Calculated properties

formula	system	theory	result
otherwise unpassivated AlSb(110) surface	reaction AsH3(g) + CH3* → AsH2* + CH4(g) (exchange with a surface group; the molecule's H atom bonds to the surface group's C atom, and the rest of the molecule stays on the surface) at a surface Al atom, co-adsorbed H on an adjacent Sb, slab supercell with 1.61 nm² surface area per side	r²SCAN+rVV10	H-C distance at the transition state (a bond that the reaction forms) 1.45 Å; As-H distance at the transition state (a bond that the reaction breaks) 1.83 Å; Al-C distance at the transition state (a bond that the reaction breaks) 2.10 Å; lower bound on the transition state's imaginary frequency 1127 cm-1
Si(111), with one OH on each top Si atom	reaction O-H* + InMe3 → O-InMe2* + CH4 (first ligand exchange), simulation cell of area 1.15 nm²	r²SCAN+rVV10	H-C distance at the transition state (a bond that the reaction forms) 1.49 Å; In-O distance at the transition state (a bond that the reaction forms) 2.28 Å; O-H distance at the transition state (a bond that the reaction breaks) 1.16 Å; In-C distance at the transition state (a bond that the reaction breaks) 2.42 Å; lower bound on the transition state's imaginary frequency 992 cm-1
otherwise unpassivated InN(10-10) surface	reaction H2O(g) + CH3* → OH* + CH4(g) (exchange with a surface group; the molecule's H atom bonds to the surface group's C atom, and the rest of the molecule stays on the surface) at a surface In atom, co-adsorbed H on an adjacent N, slab supercell with 1.61 nm² surface area per side	r²SCAN+rVV10	H-C distance at the transition state (a bond that the reaction forms) 1.34 Å; O-H distance at the transition state (a bond that the reaction breaks) 1.33 Å; In-C distance at the transition state (a bond that the reaction breaks) 2.39 Å; lower bound on the transition state's imaginary frequency 1122 cm-1
α-cristobalite SiO₂(101) terminated by 4.9 non-geminal single silanol groups per nm²	reaction O-H* + Ni(EtCp)2 → O-Ni(EtCp)* + EtCpH (first ligand exchange), surface supercell of 1.63 nm²	r²SCAN+rVV10	H-C distance at the transition state (a bond that the reaction forms) 1.34 Å; Ni-O distance at the transition state (a bond that the reaction forms) 2.06 Å; O-H distance at the transition state (a bond that the reaction breaks) 1.30 Å; Ni-C distance at the transition state (a bond that the reaction breaks, shortest of 5) 2.17 Å; Ni-C distance at the transition state (a bond that the reaction breaks, longest of 5) 3.02 Å; lower bound on the transition state's imaginary frequency 1016 cm-1